Q: What does RPBE//rev-vdW-DF2 give for the reaction Ti(C6H6)2(g) + 1/2 [Al(N(CH3)2)3]2(g) + 33/2 H2(g) → TiAl(s) + 3 CH3NCH2(g) + 12 CH4(g) (remark: this method missed its lab check, putting depositions too far uphill)?
A: The electronic energy change of the reaction, ΔE is -11.32 eV, the ΔrG at 200 °C, pi = 1 bar for every gas is -8.82 eV, the ΔrG at 300 °C, pi = 1 bar for every gas is -8.76 eV and the ΔrG at 400 °C, pi = 1 bar for every gas is -8.64 eV.

Task: estimate the RPBE//rev-vdW-DF2 result for the reaction CoH(PF3)4(g) + SiH4(g) → CoSi(s) + 4 PF3(g) + 5/2 H2(g) (remark: this method missed its lab check, putting depositions too far uphill).
Answer: electronic energy change of the reaction, ΔE 0.33 eV, ΔrG at 200 °C, pi = 1 bar for every gas -3.09 eV, ΔrG at 300 °C, pi = 1 bar for every gas -3.73 eV and ΔrG at 400 °C, pi = 1 bar for every gas -4.36 eV

Task: estimate the optB88-vdW//rev-vdW-DF2 result for the reaction 3 Rh(Me-amd)(CO)2(g) + 2 Si2H6(g) → Rh3Si4(s) + 3/2 CH3CHNCH3(g) + 3/2 CH3NCCH2(g) + 3 HCN(g) + 6 CO(g) + 9 H2(g) (Me-amd: N,N'-dimethylacetamidinate) (remark: this method missed its lab check, putting depositions too far uphill).
Answer: electronic energy change of the reaction, ΔE 5.90 eV, ΔrG at 200 °C, pi = 1 bar for every gas -5.58 eV, ΔrG at 300 °C, pi = 1 bar for every gas -7.63 eV and ΔrG at 400 °C, pi = 1 bar for every gas -9.69 eV

Task: estimate the rev-vdW-DF2 result for the reaction Ir(EtCp)(cod)(g) + SiHCl3(g) + 7/2 H2(g) → IrSi(s) + cyclo[C(CHCH3)CHCHCHCH](g) + 2 C2H4(g) + C2H2(g) + 2 CH4(g) + 3 HCl(g) (cod: 1,5-cyclooctadiene) (remark: this method missed its lab check, putting depositions too far uphill).
Answer: electronic energy change of the reaction, ΔE 2.99 eV, ΔrG at 200 °C, pi = 1 bar for every gas -0.25 eV, ΔrG at 300 °C, pi = 1 bar for every gas -0.93 eV and ΔrG at 400 °C, pi = 1 bar for every gas -1.60 eV